Computed values

The removal of one surface atom as H2O(g) on rearranged form of amorphous SiO2 with OH, after adsorbing 4.1 HF per nm² (1.45 nm² cell) was studied in RPBE//r2SCAN+rVV10 (remark: not checked against measurements; a rebuilt layer, which a real surface needn't reach; an upper bound; one patch of a glass that a learned potential made), where its removal energy (at the easiest site found, with any ligands taken from the surface) equals 0.45 eV.
Within HSE06//r2SCAN+rVV10, the reaction HI(g) → I(surface) + 1/2 H2(g) on I/Si(100), coverage 5.1 I nm⁻², adsorbed on the clean p(2×2) buckled-dimer reconstruction (surface area of 1.18 nm² per cell) (remark: r2SCAN+rVV10 missed its lab check on metals) is found to have a mean reaction energy (from zero up to this coverage) of -1.68 eV.
Within RPBE on r2SCAN geometries, Sc migration by the vacancy mechanism in Ag (Fm-3m) (on Ag's site, paired with a vacancy of Ag) (remark: not checked against measurements) is found to have a migration barrier (in all three dimensions) of 0.59 eV, a top of the highest hop in which the guest moves (above the lowest guest-vacancy pair) of 0.59 eV and a solute-vacancy binding energy (positive if they attract) of 0.03 eV.
Within DFT-PBEsol, the band of the bend of OH bonded to Ga (mixed with the bend of OH bonded to two Zn; one mode per cell) at the reacting site before the step O-H* + O-SiH3* → (O)2SiH2* + H2 (earlier: SiH3(NiPr2) binds at O-H and loses NiPr2 as HNiPr2) on amorphous InGaZnO4 with 6.9 OH/nm² (in-plane cell area of 1.2 nm²) (remark: not checked against measurements; one small patch, and a learned potential made the glass; rough, from few k-points) is found to have an infrared intensity (per cell, summed over both in-plane directions) of 74 km/mol.
Within DFT-r2SCAN, a free-standing [111] NW (diameter 0.62 nm) of ZrN (Fm-3m) (20-atom Zr10N10 repeat unit) (remark: magnetic here, unlike the bulk, perhaps spuriously; another spin state competes) is found to have a lowest atomic magnetic moment (negative if opposed to the largest) of 0.00 μB and a net sum of the atomic magnetic moments (per 20-atom cell) of 2.09 μB.
A B-on-S substitution (B_S) in galena (PbS) was studied in DD-RSH-CAM (remark: a charge may not be stable; a further charge may be stable; this method missed its lab check), where its highest stable charge equals 3 e and its lowest stable charge equals -3 e.
Within r2SCAN molecular dynamics, the recoil ejection of HfCl2 from the surface of reconstructed clean monoclinic HfO2(001) after O → 2 Cl replacement at a density of 5.7 per nm² (single-trajectory MD, 3.963 eV recoil of the whole HfCl2 group along the outward surface normal, 1 Hf-O and 2 Hf-Cl bonds to the surface, Hf 1.98 Å below the highest atom, 1.06 nm² cell, 0 K, departing fragment including ligands taken along by the kicked atoms and excluding any that broke off) (remark: may be off, as the trajectory didn't conserve energy well) is found to have a rise of the departing fragment (at 596.02 fs) of 3.51 Å, a rise of the departing fragment (at 749.02 fs) of 4.00 Å and a rise of the departing fragment (at 887.02 fs) of 4.51 Å.
[Ge(C7H4O3)(OH)4]2− in water (octahedral, singlet, ligand bound by 1 carboxyl O and 1 phenolic O; ligand, in any protonation state: salicylate) was studied in B3LYP-D4/C-PCM with no outer waters, where its bond length from Ge to the ligand's phenolic O equals 1.958 Å, its bond length from Ge to the ligand's carboxyl O equals 1.977 Å, its shortest bond length from Ge to hydroxide equals 1.880 Å and its longest bond length from Ge to hydroxide equals 1.899 Å.
Within G0W0@ωB97X-D3(BJ)//ωB97X-D3(BJ), gaseous SiF3(OtBu) (name: (tert-butoxy)trifluorosilane) is found to have a binding energy of occupied level 7 (counted from the highest, with levels of like energy grouped) of 15.5 eV, a binding energy of occupied level 8 (counted from the highest, with levels of like energy grouped) of 15.9 eV, a binding energy of occupied level 9 (counted from the highest, with levels of like energy grouped) of 16.4 eV, a binding energy of occupied level 10 (counted from the highest, with levels of like energy grouped) of 16.5 eV, a binding energy of occupied level 11 (counted from the highest, with levels of like energy grouped) of 16.6 eV and a binding energy of occupied level 12 (counted from the highest, with levels of like energy grouped) of 16.8 eV.
F on O's site in amorphous In-Ga-Zn oxide (In:Ga:Zn = 1:1:4) (at an O site originally bonded to Ga at 1.82 Å, Zn at 1.90 Å, Zn at 1.94 Å) was studied in DFT-r2SCAN (remark: a learned potential made the glass; not checked against measurements; one site in one model; one of its charges may have a lower form), where its transition level below conduction band (+1/-1) equals -0.69 eV.
hexagonal SiC (4H, P6₃mc) containing 7.6×10²⁰ Be atoms/cm³ in place of 1.56% of the C atoms (periodically repeated neutral dopants, k site coordinated by 4 Si, r2SCAN lattice constants of the pristine host, site symmetry 3m, no SOC) was studied in DFT-r2SCAN (remark: not checked against measurements; another form is close in energy, and other methods may prefer it), where its magnetic moment per dopant equals 2 μB, its magnetic moment on Be equals 0.39 μB and its magnetic moment on Be's neighbors equals 0.39 μB.
The reaction O-H* + O-SiCl3* → (O)2SiCl2* + HCl (later ligand exchange; following O-H* + SiCl4 → O-SiCl3* + HCl; the grafted Si is bonded to one O of the surface) on hydroxylated α-Al2O3(0001) surface (15.3 bridging OH nm⁻²) (A = 1.37 nm² per surface cell) was studied in ωB97M-V//r2SCAN+rVV10 (remark: not checked against measurements), where its reaction energy (to the separated products, at the best site found) equals 0.48 eV.